GeSiO₄ (space group Cmmm, No. 65), +3% uniaxial strain along [010]; PET-OMat-S (machine-learned potential); mean atomic volume: 9.1 Å3/atom
A-lanthanum(III) oxide; HSEsol; calculated band-gap energy: 5.30 eV; vs experiment: band gap 5.4 eV
hafnium germanate (space group Cmmm, No. 65); r²SCAN+D3(BJ); reciprocal of the direction-averaged inverse hole effective mass: 1.713 mₑ; Hill shear modulus: 124.3 GPa; isotropic Young's modulus in the Voigt–Reuss–Hill (VRH) scheme: 318.3 GPa; polycrystalline Poisson's ratio ν (Hill average): 0.281; longitudinal wave velocity of the polycrystalline aggregate: 7.133 km s⁻¹
CuMnSb (space group I-4m2), +2% biaxial strain in the (001) plane, other dimensions held; PBEsol; net magnetic moment μ: 0.00 μB/atom
Pt₂LaZn (space group P4/mmm, No. 123); PET-OMat-S (machine-learned potential); bulk modulus B: 104 GPa
Bi₃Sb (space group R3m, No. 160), +1.5% biaxial strain in the (0001) plane, other dimensions held; PBEsol+D3(BJ) (remark: without LO-TO splitting); highest-frequency Γ mode without LO–TO splitting: 129 cm-1
GeSi₂O₆ (space group C222, No. 21), -0.5% biaxial strain in the (001) plane; PBEsol; strain energy per atom: 0.337 meV/atom; average in-plane stress (σxx + σyy)/2 (tensile > 0): -0.575 GPa
GaAlO3 (space group R3); PBEsol; E_form: -2.44 eV/atom
HfWZr₂Si₄ (space group Pm, No. 6), -3% uniaxial strain along [010]; PBEsol; mean atomic volume: 16.0 Å3/atom
Ag2Ge2O3 (space group R-3m), at 6 GPa; HSE06@PBE; calculated smallest valence-to-conduction band gap at the same k-point: 2.373 eV
Ba₂TiPbO₆ (space group Amm2, No. 38), -4.5% uniaxial strain along [100]; PBEsol; strain energy per atom: 16.73 meV/atom; uniaxial stress (tension positive): -7.897 GPa
BaSr₂Hf₃O₉ (space group P4/mmm, No. 123); AM05; calculated smallest valence-to-conduction band gap at the same k-point: 3.848 eV